First-principles data

Calculations on a neutral Mo-on-Zr antisite defect in hexagonal ZrMoN2 in P-6m2 (32-atom cell) with DFT-PBEsol yield a density of states within about 0.4 eV of the Fermi energy of 0.448 states/eV per atom.
With DFT-PBEsol, we obtain for a Bi dopant on a Sn site in tetragonal CoSn2 in I4/mcm (1 in 16) a density of states within about 0.4 eV of the Fermi energy of 0.558 states/eV per atom.
Calculations on a neutral W-on-Mo antisite defect in monoclinic ordered W0.5Mo0.5GeSi in Cm (36-atom cell) with DFT-r2SCAN yield a density of states within about 0.4 eV of the Fermi energy of 0.154 states/eV per atom.
With PBE+D4, we obtain for tetragonal BaAl4 in I4/mmm a density of states within about 0.4 eV of the Fermi energy of 0.282 states/eV per atom.